Relaxed structures from a DFT study of the reaction Si2H6 → SiH3* + SiH3* (dissociative adsorption) on bare monoclinic HfO2(-111)

They can include metastable forms, forms that only their symmetry keeps from distorting, and reference structures, such as a clean host or a free molecule. Many lattices were held, and may come from another functional. Learned potentials proposed many of the starting structures, and made any amorphous part.

A slab (6 H, 36 Hf, 72 O and 2 Si atoms), relaxed in r2SCAN+rVV10 with the first 36 atoms held:
116
Lattice="11.8704 0 0 -4.9449 11.0328 0 0 0 25" pbc="T T F"
O 7.924 3.174 6
O 2.319 6.852 6
O -3.286 10.529 6
O 10.59 0.416 6.448
O 4.985 4.093 6.448
O -0.62 7.771 6.448
O 4.385 0.5 6.553
O -1.22 4.177 6.553
O 5.045 7.855 6.553
O 8.164 0.628 6.949
Hf 9.442 2.306 6.904
O 2.559 4.306 6.949
Hf 3.837 5.984 6.904
O -3.046 7.983 6.949
Hf -1.768 9.662 6.904
O 1.771 1.988 7.136
O 8.036 5.665 7.136
O 2.431 9.343 7.136
Hf 3.79 2.556 7.16
Hf -1.815 6.234 7.16
Hf 4.451 9.911 7.16
Hf 6.25 0.095 7.445
Hf 0.579 0.316 7.425
Hf 0.645 3.773 7.445
Hf 6.844 3.994 7.425
Hf 6.91 7.45 7.445
Hf 1.239 7.671 7.425
O 5.826 2.098 7.943
O 0.221 5.776 7.943
O 6.486 9.454 7.943
O -0.571 2.208 8.154
O 5.695 5.886 8.154
O 0.09 9.564 8.154
O 8.513 3.06 8.492
O 2.908 6.738 8.492
O -2.697 10.416 8.492
O 3.73 2.875 9.129
O -1.87 6.562 9.133
O 4.394 10.239 9.13
O 6.63 0.167 9.501
O 1.026 3.864 9.495
O 7.294 7.531 9.501
O 0.23 0.262 9.726
O 6.493 3.94 9.725
O 0.892 7.625 9.728
Hf 5.497 2.026 10.038
Hf -0.124 5.7 10.031
Hf 6.144 9.38 10.028
O -1.394 4.11 10.213
O 4.882 7.783 10.216
O 4.227 0.426 10.256
Hf -0.279 2.246 10.266
Hf 5.982 5.913 10.274
Hf 0.364 9.596 10.297
Hf 8.528 3.52 10.517
O 4.025 5.364 10.545
Hf 2.933 7.206 10.478
O -1.584 9.025 10.549
Hf -2.676 10.887 10.489
O 9.654 1.674 10.567
Hf 8.376 0.103 10.736
Hf 2.765 3.764 10.735
Hf -2.841 7.421 10.745
O 1.768 1.835 11.036
O 8.025 5.503 11.048
O 2.421 9.192 11.059
O 7.226 1.911 11.269
O 1.616 5.611 11.275
O -3.986 9.273 11.275
O 4.527 2.96 11.605
O -1.074 6.59 11.64
O 5.184 10.25 11.629
O -0.237 2.749 12.26
O 5.982 6.32 12.299
O 0.36 9.923 12.35
O 3.203 7.27 12.606
O -2.376 10.915 12.619
O 8.781 3.549 12.65
O 2.433 3.696 12.819
O -3.202 7.325 12.826
O 3.093 11.009 12.804
Hf 2.134 9.091 13.246
Hf 1.385 1.802 13.334
Hf 2.001 5.694 13.336
Hf -3.614 9.328 13.319
Hf 7.596 1.941 13.425
Hf 7.669 5.414 13.355
O 0.238 0.098 13.604
O 5.579 1.408 13.558
Hf 4.462 3.21 13.584
Hf -1.137 6.896 13.614
Hf 5.136 10.582 13.6
Hf -1.2 3.471 13.846
O 6.48 3.727 13.755
O 0.095 5.162 13.8
O 0.908 7.5 13.75
O 6.357 8.812 13.824
Hf -0.656 10.86 13.844
Hf 5.082 7.124 13.887
O 9.617 1.577 14.098
O 3.859 5.304 14.219
O -1.721 8.913 14.159
O 3.242 1.703 14.292
O -2.33 5.352 14.311
O 3.925 9.029 14.315
O 0.333 2.625 14.762
O 6.6 6.268 14.783
O 1.144 10.151 14.821
H 7.516 0.944 15.153
H -1.407 10.752 15.944
Si 6.465 0.117 16.165
H 5.941 1.506 16.45
H 2.646 10.741 17.039
Si -0.516 10.298 17.12
H -0.898 8.859 17.232
H 3.772 0.008 18.232

A slab (6 H, 36 Hf, 72 O and 2 Si atoms), relaxed in r2SCAN+rVV10 with the first 36 atoms held:
116
Lattice="11.8704 0 0 -4.9449 11.0328 0 0 0 25" pbc="T T F"
O 7.924 3.174 6
O 2.319 6.852 6
O -3.286 10.529 6
O 10.59 0.416 6.448
O 4.985 4.093 6.448
O -0.62 7.771 6.448
O 4.385 0.5 6.553
O -1.22 4.177 6.553
O 5.045 7.855 6.553
O 8.164 0.628 6.949
Hf 9.442 2.306 6.904
O 2.559 4.306 6.949
Hf 3.837 5.984 6.904
O -3.046 7.983 6.949
Hf -1.768 9.662 6.904
O 1.771 1.988 7.136
O 8.036 5.665 7.136
O 2.431 9.343 7.136
Hf 3.79 2.556 7.16
Hf -1.815 6.234 7.16
Hf 4.451 9.911 7.16
Hf 6.25 0.095 7.445
Hf 0.579 0.316 7.425
Hf 0.645 3.773 7.445
Hf 6.844 3.994 7.425
Hf 6.91 7.45 7.445
Hf 1.239 7.671 7.425
O 5.826 2.098 7.943
O 0.221 5.776 7.943
O 6.486 9.454 7.943
O -0.571 2.208 8.154
O 5.695 5.886 8.154
O 0.09 9.564 8.154
O 8.513 3.06 8.492
O 2.908 6.738 8.492
O -2.697 10.416 8.492
O 3.736 2.875 9.131
O -1.872 6.577 9.13
O 4.398 10.249 9.128
O 6.63 0.179 9.504
O 1.031 3.86 9.495
O 7.298 7.538 9.501
O 0.225 0.261 9.729
O 6.495 3.939 9.726
O 0.892 7.629 9.732
Hf 5.488 2.022 10.03
Hf -0.125 5.709 10.022
Hf 6.157 9.379 10.037
O 4.218 0.426 10.25
O -1.392 4.109 10.181
O 4.883 7.78 10.192
Hf -0.283 2.245 10.267
Hf 5.985 5.918 10.271
Hf 0.361 9.607 10.314
Hf 8.539 3.543 10.499
Hf 2.939 7.201 10.471
Hf -2.686 10.874 10.505
O 9.646 1.676 10.579
O 4.034 5.349 10.556
O -1.575 9.031 10.563
Hf 8.378 0.091 10.729
Hf 2.765 3.757 10.732
Hf -2.849 7.445 10.759
O 1.763 1.83 11.037
O 8.026 5.517 11.039
O 2.437 9.187 11.043
O 7.22 1.919 11.28
O 1.619 5.612 11.262
O -3.984 9.284 11.292
O 4.533 2.91 11.629
O -1.093 6.566 11.625
O 5.147 10.226 11.624
O -0.248 2.761 12.259
O 5.988 6.361 12.284
O 0.416 9.991 12.35
O 8.815 3.57 12.613
O 3.225 7.268 12.596
O -2.369 10.93 12.659
O 2.429 3.701 12.799
O -3.219 7.343 12.838
O 3.079 11.025 12.826
Hf 2.124 9.065 13.209
Hf 1.389 1.799 13.314
Hf 7.606 1.994 13.334
Hf 7.687 5.457 13.339
Hf 2.012 5.681 13.319
Hf -3.58 9.354 13.419
O 0.189 0.127 13.49
Hf 4.478 3.263 13.591
O 6.497 3.777 13.649
Hf -1.118 6.874 13.59
Hf 5.126 10.584 13.588
O 0.926 7.466 13.686
O 0.119 5.132 13.818
O 6.335 8.834 13.802
O 5.695 1.449 13.879
Hf -1.196 3.474 13.858
Hf 5.094 7.153 13.874
Hf -0.664 10.906 13.912
O -1.578 8.84 13.991
O 9.497 1.604 14.176
O 3.269 1.766 14.239
O 3.873 5.291 14.209
O -2.326 5.338 14.314
O 3.901 9.039 14.321
O 0.317 2.584 14.759
O 6.602 6.283 14.772
O 1.097 9.978 14.867
H -3.569 9.733 15.525
H 7.778 0.499 15.94
Si -2.255 10.297 16.16
Si 1.746 10.558 16.262
H -1.866 9.055 16.896
H 5.646 0.254 17.022
H 2.309 9.461 17.081
H 2.025 0.141 17.177

A slab (6 H, 36 Hf, 72 O and 2 Si atoms), relaxed in r2SCAN+rVV10 with the first 36 atoms held:
116
Lattice="11.8704 0 0 -4.9449 11.0328 0 0 0 25" pbc="T T F"
O 7.924 3.174 6
O 2.319 6.852 6
O -3.286 10.529 6
O 10.59 0.416 6.448
O 4.985 4.093 6.448
O -0.62 7.771 6.448
O 4.385 0.5 6.553
O -1.22 4.177 6.553
O 5.045 7.855 6.553
O 8.164 0.628 6.949
Hf 9.442 2.306 6.904
O 2.559 4.306 6.949
Hf 3.837 5.984 6.904
O -3.046 7.983 6.949
Hf -1.768 9.662 6.904
O 1.771 1.988 7.136
O 8.036 5.665 7.136
O 2.431 9.343 7.136
Hf 3.79 2.556 7.16
Hf -1.815 6.234 7.16
Hf 4.451 9.911 7.16
Hf 6.25 0.095 7.445
Hf 0.579 0.316 7.425
Hf 0.645 3.773 7.445
Hf 6.844 3.994 7.425
Hf 6.91 7.45 7.445
Hf 1.239 7.671 7.425
O 5.826 2.098 7.943
O 0.221 5.776 7.943
O 6.486 9.454 7.943
O -0.571 2.208 8.154
O 5.695 5.886 8.154
O 0.09 9.564 8.154
O 8.513 3.06 8.492
O 2.908 6.738 8.492
O -2.697 10.416 8.492
O 3.73 2.875 9.129
O -1.87 6.563 9.133
O 4.393 10.239 9.13
O 6.63 0.167 9.501
O 1.026 3.864 9.495
O 7.294 7.531 9.501
O 0.23 0.262 9.726
O 6.493 3.94 9.726
O 0.892 7.625 9.728
Hf 5.497 2.025 10.039
Hf -0.124 5.7 10.031
Hf 6.143 9.381 10.029
O -1.394 4.11 10.213
O 4.882 7.783 10.217
O 4.227 0.425 10.257
Hf -0.279 2.246 10.266
Hf 5.982 5.913 10.274
Hf 0.363 9.596 10.297
Hf 8.527 3.519 10.518
O 4.025 5.363 10.544
Hf 2.933 7.205 10.478
Hf -2.677 10.887 10.489
O 9.653 1.675 10.566
O -1.584 9.025 10.55
Hf 8.376 0.104 10.737
Hf 2.765 3.763 10.736
Hf -2.841 7.421 10.745
O 1.768 1.834 11.037
O 8.025 5.504 11.048
O 2.421 9.192 11.059
O 7.226 1.91 11.27
O 1.616 5.611 11.275
O -3.986 9.273 11.275
O 4.527 2.959 11.607
O -1.074 6.59 11.64
O 5.184 10.251 11.629
O -0.238 2.748 12.26
O 5.981 6.318 12.299
O 0.361 9.924 12.35
O 3.202 7.269 12.606
O -2.376 10.914 12.62
O 8.779 3.55 12.65
O 2.433 3.695 12.82
O -3.201 7.326 12.825
O 3.093 11.009 12.805
Hf 2.134 9.089 13.245
Hf 1.385 1.801 13.335
Hf 2.001 5.693 13.335
Hf -3.613 9.329 13.32
Hf 7.596 1.941 13.427
Hf 7.668 5.415 13.355
O 0.238 0.097 13.61
O 5.579 1.408 13.563
Hf 4.461 3.209 13.585
Hf -1.138 6.896 13.613
Hf 5.136 10.582 13.601
O 0.907 7.499 13.75
Hf -1.201 3.471 13.846
O 6.479 3.728 13.757
O 0.093 5.162 13.797
O 6.355 8.812 13.82
Hf -0.654 10.859 13.846
Hf 5.082 7.125 13.887
O 9.616 1.577 14.099
O 3.858 5.304 14.219
O -1.722 8.914 14.162
O 3.241 1.701 14.294
O -2.33 5.353 14.312
O 3.924 9.028 14.314
O 0.332 2.626 14.761
O 6.602 6.274 14.781
O 1.145 10.146 14.821
H 7.509 0.951 15.158
H -1.367 10.753 15.964
Si 6.48 0.09 16.176
H 5.94 1.467 16.479
H 2.686 10.716 17.018
Si -0.486 10.238 17.125
H -0.874 8.796 17.163
H -1.152 10.921 18.271

A slab (6 H, 36 Hf, 72 O and 2 Si atoms), relaxed in r2SCAN+rVV10 with the first 36 atoms held:
116
Lattice="11.8704 0 0 -4.9449 11.0328 0 0 0 25" pbc="T T F"
O 7.924 3.174 6
O 2.319 6.852 6
O -3.286 10.529 6
O 10.59 0.416 6.448
O 4.985 4.093 6.448
O -0.62 7.771 6.448
O 4.385 0.5 6.553
O -1.22 4.177 6.553
O 5.045 7.855 6.553
O 8.164 0.628 6.949
Hf 9.442 2.306 6.904
O 2.559 4.306 6.949
Hf 3.837 5.984 6.904
O -3.046 7.983 6.949
Hf -1.768 9.662 6.904
O 1.771 1.988 7.136
O 8.036 5.665 7.136
O 2.431 9.343 7.136
Hf 3.79 2.556 7.16
Hf -1.815 6.234 7.16
Hf 4.451 9.911 7.16
Hf 6.25 0.095 7.445
Hf 0.579 0.316 7.425
Hf 0.645 3.773 7.445
Hf 6.844 3.994 7.425
Hf 6.91 7.45 7.445
Hf 1.239 7.671 7.425
O 5.826 2.098 7.943
O 0.221 5.776 7.943
O 6.486 9.454 7.943
O -0.571 2.208 8.154
O 5.695 5.886 8.154
O 0.09 9.564 8.154
O 8.513 3.06 8.492
O 2.908 6.738 8.492
O -2.697 10.416 8.492
O 3.731 2.875 9.128
O -1.872 6.561 9.133
O 4.394 10.24 9.132
O 6.632 0.174 9.502
O 1.024 3.86 9.495
O 7.294 7.532 9.501
O 0.23 0.26 9.728
O 6.494 3.939 9.726
O 0.89 7.622 9.728
Hf 5.493 2.025 10.036
Hf -0.125 5.7 10.03
Hf 6.145 9.381 10.029
O 4.226 0.426 10.249
O -1.393 4.107 10.217
O 4.883 7.783 10.218
Hf -0.282 2.242 10.268
Hf 5.981 5.913 10.273
Hf 0.366 9.594 10.29
Hf 8.53 3.523 10.512
O 4.025 5.361 10.544
Hf 2.933 7.208 10.482
O -1.582 9.023 10.549
Hf -2.674 10.885 10.496
O 9.647 1.673 10.565
Hf 8.373 0.095 10.742
Hf 2.763 3.763 10.731
Hf -2.841 7.423 10.746
O 1.766 1.833 11.039
O 8.026 5.504 11.049
O 2.423 9.194 11.051
O 7.224 1.914 11.281
O 1.614 5.606 11.27
O -3.986 9.273 11.278
O 4.525 2.956 11.604
O -1.078 6.585 11.639
O 5.182 10.254 11.631
O -0.253 2.72 12.27
O 5.984 6.323 12.296
O 0.358 9.933 12.331
O 8.781 3.546 12.645
O 3.201 7.257 12.605
O -2.372 10.913 12.628
O 2.425 3.69 12.814
O -3.194 7.331 12.829
O 3.086 11.015 12.821
Hf 1.395 1.791 13.336
Hf 1.996 5.686 13.329
Hf 2.115 9.091 13.265
Hf -3.602 9.335 13.328
Hf 7.594 1.96 13.399
Hf 7.666 5.424 13.358
O 0.237 0.096 13.627
O 5.593 1.423 13.58
Hf 4.454 3.22 13.579
Hf -1.142 6.89 13.614
Hf 5.138 10.575 13.602
O 0.896 7.477 13.721
O 6.481 3.736 13.752
O 0.086 5.148 13.798
O 6.358 8.811 13.812
Hf -1.2 3.461 13.857
Hf 5.077 7.13 13.878
Hf -0.599 10.847 13.863
O 9.565 1.575 14.143
O 3.858 5.295 14.211
O -1.726 8.914 14.197
O 3.253 1.712 14.295
O -2.335 5.346 14.315
O 3.932 9.023 14.298
O 0.333 2.615 14.765
O 6.597 6.277 14.78
O 1.121 10.081 14.794
H 7.372 0.978 15.293
H -1.398 10.811 15.971
Si 1.793 11.008 16.301
H 2.562 9.8 16.7
Si 4.522 0.191 17.065
H 7.275 0.892 17.412
H 4.063 1.54 17.476
H -0.733 10.255 18.148

A slab (6 H, 36 Hf, 72 O and 2 Si atoms), relaxed in r2SCAN+rVV10 with the first 36 atoms held:
116
Lattice="11.8704 0 0 -4.9449 11.0328 0 0 0 25" pbc="T T F"
O 7.924 3.174 6
O 2.319 6.852 6
O -3.286 10.529 6
O 10.59 0.416 6.448
O 4.985 4.093 6.448
O -0.62 7.771 6.448
O 4.385 0.5 6.553
O -1.22 4.177 6.553
O 5.045 7.855 6.553
O 8.164 0.628 6.949
Hf 9.442 2.306 6.904
O 2.559 4.306 6.949
Hf 3.837 5.984 6.904
O -3.046 7.983 6.949
Hf -1.768 9.662 6.904
O 1.771 1.988 7.136
O 8.036 5.665 7.136
O 2.431 9.343 7.136
Hf 3.79 2.556 7.16
Hf -1.815 6.234 7.16
Hf 4.451 9.911 7.16
Hf 6.25 0.095 7.445
Hf 0.579 0.316 7.425
Hf 0.645 3.773 7.445
Hf 6.844 3.994 7.425
Hf 6.91 7.45 7.445
Hf 1.239 7.671 7.425
O 5.826 2.098 7.943
O 0.221 5.776 7.943
O 6.486 9.454 7.943
O -0.571 2.208 8.154
O 5.695 5.886 8.154
O 0.09 9.564 8.154
O 8.513 3.06 8.492
O 2.908 6.738 8.492
O -2.697 10.416 8.492
O 3.734 2.882 9.128
O -1.871 6.563 9.131
O 4.395 10.245 9.132
O 6.634 0.18 9.5
O 1.025 3.859 9.495
O 7.294 7.534 9.498
O 0.228 0.26 9.728
O 6.494 3.939 9.726
O 0.889 7.619 9.728
Hf 5.49 2.024 10.032
Hf -0.122 5.702 10.03
Hf 6.146 9.381 10.03
O 4.221 0.428 10.225
O -1.39 4.106 10.209
O 4.88 7.785 10.209
Hf -0.285 2.24 10.27
Hf 5.98 5.916 10.271
Hf 0.371 9.594 10.279
Hf 8.535 3.53 10.503
Hf 2.932 7.214 10.492
Hf -2.672 10.887 10.5
O 9.643 1.672 10.569
O 4.03 5.356 10.556
O -1.578 9.024 10.556
Hf 8.371 0.083 10.746
Hf 2.764 3.76 10.733
Hf -2.84 7.428 10.744
O 1.762 1.835 11.041
O 8.025 5.511 11.045
O 2.423 9.197 11.044
O 7.224 1.918 11.281
O 1.615 5.601 11.27
O -3.988 9.273 11.277
O 4.519 2.926 11.617
O -1.083 6.578 11.64
O 5.177 10.248 11.637
O -0.261 2.706 12.276
O 5.992 6.352 12.288
O 0.365 9.98 12.302
O 8.797 3.559 12.631
O 3.205 7.249 12.612
O -2.382 10.918 12.627
O 2.424 3.681 12.818
O -3.182 7.346 12.83
O 3.084 11.026 12.836
Hf 1.403 1.782 13.339
Hf 1.997 5.682 13.325
Hf 2.08 9.118 13.316
Hf -3.601 9.35 13.33
Hf 7.601 1.993 13.361
Hf 7.666 5.445 13.351
O 0.224 0.101 13.639
Hf 4.451 3.215 13.59
Hf -1.144 6.892 13.614
Hf 5.127 10.569 13.608
O 5.635 1.442 13.669
O 6.479 3.764 13.702
O 0.883 7.46 13.69
O 0.08 5.143 13.8
O 6.353 8.816 13.807
Hf -1.195 3.463 13.861
Hf 5.068 7.139 13.869
Hf -0.549 10.824 13.879
O 9.514 1.585 14.187
O 3.858 5.284 14.216
O -1.739 8.938 14.233
O 3.254 1.7 14.314
O -2.339 5.351 14.321
O 3.933 9.018 14.314
O 0.33 2.61 14.77
O 6.591 6.281 14.777
O 1.052 9.999 14.77
H 7.143 1.66 15.692
H 4.121 0.127 16.202
H 3.324 10.674 16.413
Si 7.248 0.644 16.79
Si 0.206 10.735 17.211
H 0.232 9.262 17.306
H 7.755 1.427 17.949
H 4.591 0.236 18.486

A slab (6 H, 36 Hf, 72 O and 2 Si atoms), relaxed in r2SCAN+rVV10 with the first 36 atoms held:
116
Lattice="11.8704 0 0 -4.9449 11.0328 0 0 0 25" pbc="T T F"
O 7.925 3.174 6
O 2.319 6.852 6
O -3.286 10.529 6
O 10.59 0.415 6.448
O 4.985 4.093 6.448
O -0.62 7.771 6.448
O 4.385 0.5 6.553
O -1.22 4.177 6.553
O 5.045 7.855 6.553
O 8.164 0.628 6.949
Hf 9.442 2.306 6.904
O 2.559 4.306 6.949
Hf 3.837 5.984 6.904
O -3.046 7.983 6.949
Hf -1.768 9.662 6.904
O 1.771 1.988 7.136
O 8.036 5.665 7.136
O 2.431 9.343 7.136
Hf 3.791 2.556 7.16
Hf -1.815 6.234 7.16
Hf 4.451 9.911 7.16
Hf 6.25 0.095 7.445
Hf 0.579 0.316 7.425
Hf 0.645 3.773 7.445
Hf 6.844 3.994 7.425
Hf 6.91 7.45 7.445
Hf 1.239 7.671 7.425
O 5.826 2.099 7.943
O 0.221 5.776 7.943
O 6.486 9.454 7.943
O -0.571 2.208 8.154
O 5.695 5.886 8.154
O 0.089 9.564 8.154
O 8.513 3.061 8.492
O 2.908 6.738 8.492
O -2.697 10.416 8.492
O 3.731 2.871 9.13
O -1.871 6.566 9.13
O 4.401 10.245 9.127
O 6.629 0.18 9.505
O 1.029 3.86 9.496
O 7.295 7.538 9.499
O 0.228 0.261 9.727
O 6.49 3.941 9.723
O 0.89 7.625 9.735
Hf 5.488 2.026 10.028
Hf -0.122 5.708 10.029
Hf 6.149 9.38 10.029
O -1.389 4.11 10.198
O 4.881 7.781 10.201
O 4.223 0.425 10.252
Hf -0.283 2.243 10.268
Hf 5.98 5.92 10.279
Hf 0.363 9.605 10.322
Hf 8.536 3.541 10.497
Hf 2.938 7.197 10.473
Hf -2.675 10.885 10.506
O 9.643 1.677 10.563
O 4.031 5.348 10.554
O -1.581 9.029 10.562
Hf 8.38 0.095 10.725
Hf 2.762 3.753 10.736
Hf -2.841 7.431 10.742
O 1.756 1.831 11.039
O 8.018 5.512 11.034
O 2.451 9.186 11.023
O 7.222 1.926 11.267
O 1.617 5.607 11.268
O -3.986 9.28 11.282
O 4.522 2.909 11.625
O -1.085 6.58 11.634
O 5.18 10.252 11.628
O -0.276 2.711 12.273
O 5.982 6.37 12.297
O 0.408 9.945 12.356
O 8.814 3.566 12.616
O 3.207 7.255 12.606
O -2.385 10.927 12.658
O 2.405 3.685 12.8
O -3.213 7.329 12.81
O 3.079 11.028 12.8
Hf 2.127 9.064 13.194
Hf 1.382 1.791 13.332
Hf 7.597 1.99 13.324
Hf 7.671 5.451 13.341
Hf 1.996 5.672 13.324
Hf -3.601 9.335 13.335
O 0.215 0.103 13.614
Hf 4.463 3.241 13.592
O 6.486 3.77 13.642
Hf -1.145 6.902 13.609
Hf 5.13 10.588 13.596
O 0.908 7.462 13.702
O 5.689 1.437 13.835
O 0.089 5.138 13.801
O 6.352 8.82 13.84
Hf -1.205 3.48 13.863
Hf 5.078 7.14 13.908
Hf -0.643 10.916 13.964
O -1.722 8.876 14.132
O 9.46 1.59 14.209
O 3.879 5.249 14.17
O 3.248 1.745 14.262
O -2.337 5.356 14.315
O 3.93 9.054 14.265
O 0.305 2.6 14.767
O 6.6 6.269 14.783
O 1.175 9.936 14.844
H -0.968 10.746 15.791
H 3.49 7.084 16.024
Si 1.106 9.354 16.387
H 0.01 8.366 16.567
Si 3.108 8.211 16.948
H 4.308 9.076 17.08
H 0.998 10.434 17.395
H 2.892 7.548 18.265

A slab (6 H, 36 Hf, 72 O and 2 Si atoms), relaxed in r2SCAN+rVV10 with the first 36 atoms held:
116
Lattice="11.8704 0 0 -4.9449 11.0328 0 0 0 25" pbc="T T F"
O 7.925 3.174 6
O 2.319 6.852 6
O -3.286 10.529 6
O 10.59 0.415 6.448
O 4.985 4.093 6.448
O -0.62 7.771 6.448
O 4.385 0.5 6.553
O -1.22 4.177 6.553
O 5.045 7.855 6.553
O 8.164 0.628 6.949
Hf 9.442 2.306 6.904
O 2.559 4.306 6.949
Hf 3.837 5.984 6.904
O -3.046 7.983 6.949
Hf -1.768 9.662 6.904
O 1.771 1.988 7.136
O 8.036 5.665 7.136
O 2.431 9.343 7.136
Hf 3.791 2.556 7.16
Hf -1.815 6.234 7.16
Hf 4.451 9.911 7.16
Hf 6.25 0.095 7.445
Hf 0.579 0.316 7.425
Hf 0.645 3.773 7.445
Hf 6.844 3.994 7.425
Hf 6.91 7.45 7.445
Hf 1.239 7.671 7.425
O 5.826 2.099 7.943
O 0.221 5.776 7.943
O 6.486 9.454 7.943
O -0.571 2.208 8.154
O 5.695 5.886 8.154
O 0.089 9.564 8.154
O 8.513 3.061 8.492
O 2.908 6.738 8.492
O -2.697 10.416 8.492
O 3.736 2.891 9.131
O -1.869 6.576 9.127
O 4.4 10.244 9.13
O 6.633 0.179 9.501
O 1.03 3.858 9.498
O 7.297 7.54 9.498
O 0.229 0.261 9.729
O 6.494 3.941 9.727
O 0.889 7.626 9.734
Hf 5.484 2.029 10.028
Hf -0.12 5.71 10.042
Hf 6.148 9.376 10.031
O 4.214 0.432 10.208
O -1.388 4.106 10.196
O 4.878 7.783 10.2
Hf -0.282 2.244 10.266
Hf 5.986 5.922 10.271
Hf 0.366 9.607 10.298
Hf 8.54 3.539 10.495
Hf 2.933 7.19 10.482
Hf -2.676 10.894 10.495
O 9.64 1.672 10.558
O 4.044 5.349 10.565
O -1.573 9.038 10.583
Hf 8.379 0.091 10.729
Hf 2.76 3.764 10.745
Hf -2.832 7.429 10.747
O 1.761 1.842 11.041
O 8.026 5.515 11.04
O 2.441 9.183 11.032
O 7.221 1.918 11.272
O 1.628 5.603 11.267
O -3.986 9.28 11.284
O 4.517 2.896 11.637
O -1.117 6.56 11.626
O 5.178 10.245 11.639
O -0.282 2.682 12.274
O 6.014 6.398 12.278
O 0.431 10.078 12.31
O 8.819 3.558 12.609
O 3.224 7.254 12.618
O -2.381 10.941 12.632
O 2.416 3.702 12.824
O -3.182 7.351 12.842
O 3.085 11.022 12.818
Hf 2.134 9.077 13.202
Hf 1.383 1.805 13.333
Hf 7.606 1.993 13.323
Hf 7.681 5.451 13.336
Hf -3.6 9.357 13.332
Hf 1.993 5.689 13.367
O 0.851 7.494 13.46
O 0.221 0.112 13.632
Hf 4.467 3.249 13.602
O 6.49 3.776 13.625
Hf -1.155 6.896 13.63
Hf 5.128 10.58 13.611
O 0.066 5.129 13.695
O 6.361 8.831 13.842
O 5.699 1.449 13.855
Hf -1.207 3.483 13.855
Hf 5.093 7.141 13.873
Hf -0.616 10.913 13.878
O 9.464 1.586 14.211
O 3.923 5.263 14.17
O -1.716 8.959 14.183
O 3.255 1.725 14.275
O -2.346 5.331 14.315
O 3.925 9.03 14.296
O 0.318 2.628 14.766
O 6.607 6.273 14.771
O 1.047 9.853 14.791
H 1.869 6.313 15.611
H -0.448 6.671 15.749
H -0.63 10.826 15.885
Si 0.401 9.569 16.327
Si 0.847 7.195 16.359
H -0.834 9.057 17.039
H 1.227 10.266 17.337
H 0.776 6.54 17.698

A slab (6 H, 36 Hf, 72 O and 2 Si atoms), relaxed in r2SCAN+rVV10 with the first 36 atoms held:
116
Lattice="11.8704 0 0 -4.9449 11.0328 0 0 0 25" pbc="T T F"
O 7.925 3.174 6
O 2.319 6.852 6
O -3.286 10.529 6
O 10.59 0.415 6.448
O 4.985 4.093 6.448
O -0.62 7.771 6.448
O 4.385 0.5 6.553
O -1.22 4.177 6.553
O 5.045 7.855 6.553
O 8.164 0.628 6.949
Hf 9.442 2.306 6.904
O 2.559 4.306 6.949
Hf 3.837 5.984 6.904
O -3.046 7.983 6.949
Hf -1.768 9.662 6.904
O 1.771 1.988 7.136
O 8.036 5.665 7.136
O 2.431 9.343 7.136
Hf 3.791 2.556 7.16
Hf -1.815 6.234 7.16
Hf 4.451 9.911 7.16
Hf 6.25 0.095 7.445
Hf 0.579 0.316 7.425
Hf 0.645 3.773 7.445
Hf 6.844 3.994 7.425
Hf 6.91 7.45 7.445
Hf 1.239 7.671 7.425
O 5.826 2.099 7.943
O 0.221 5.776 7.943
O 6.486 9.454 7.943
O -0.571 2.208 8.154
O 5.695 5.886 8.154
O 0.089 9.564 8.154
O 8.513 3.061 8.492
O 2.908 6.738 8.492
O -2.697 10.416 8.492
O 3.736 2.892 9.131
O -1.869 6.577 9.127
O 4.4 10.245 9.13
O 6.634 0.18 9.501
O 1.03 3.858 9.498
O 7.297 7.54 9.498
O 0.229 0.261 9.729
O 6.494 3.941 9.727
O 0.889 7.626 9.734
Hf 5.484 2.029 10.028
Hf -0.12 5.71 10.042
Hf 6.148 9.376 10.031
O 4.213 0.432 10.207
O -1.388 4.106 10.194
O 4.878 7.783 10.199
Hf -0.282 2.244 10.266
Hf 5.986 5.922 10.27
Hf 0.366 9.607 10.299
Hf 8.54 3.539 10.495
Hf 2.933 7.19 10.482
Hf -2.676 10.894 10.494
O 9.64 1.673 10.559
O 4.044 5.349 10.566
O -1.572 9.038 10.584
Hf 8.379 0.091 10.729
Hf 2.76 3.765 10.745
Hf -2.832 7.429 10.746
O 1.761 1.842 11.041
O 8.026 5.516 11.04
O 2.442 9.183 11.032
O 7.221 1.918 11.272
O 1.628 5.603 11.267
O -3.986 9.28 11.284
O 4.517 2.896 11.637
O -1.118 6.558 11.626
O 5.178 10.245 11.639
O -0.28 2.687 12.273
O 6.014 6.399 12.278
O 0.433 10.081 12.309
O 8.82 3.559 12.609
O 3.225 7.255 12.619
O -2.382 10.941 12.631
O 2.416 3.703 12.824
O -3.181 7.352 12.842
O 3.086 11.023 12.818
Hf 2.134 9.078 13.202
Hf 1.383 1.805 13.331
Hf 7.606 1.994 13.323
Hf 7.681 5.452 13.336
Hf -3.6 9.358 13.332
Hf 1.993 5.69 13.368
O 0.85 7.496 13.452
O 0.221 0.113 13.63
Hf 4.468 3.25 13.601
O 6.49 3.777 13.623
Hf -1.154 6.898 13.63
Hf 5.128 10.581 13.611
O 0.068 5.131 13.702
O 6.361 8.832 13.843
O 5.7 1.451 13.857
Hf -1.206 3.485 13.855
Hf 5.094 7.142 13.873
Hf -0.615 10.915 13.876
O 9.466 1.587 14.21
O 3.924 5.263 14.169
O -1.715 8.96 14.182
O 3.256 1.725 14.273
O -2.346 5.332 14.315
O 3.925 9.031 14.298
O 0.319 2.626 14.765
O 6.608 6.274 14.771
O 1.044 9.852 14.791
H 1.879 6.334 15.603
H -0.44 6.681 15.749
H -0.629 10.835 15.884
Si 0.401 9.579 16.329
Si 0.854 7.202 16.363
H -0.832 9.068 17.045
H 1.231 10.281 17.333
H 0.791 6.529 17.693
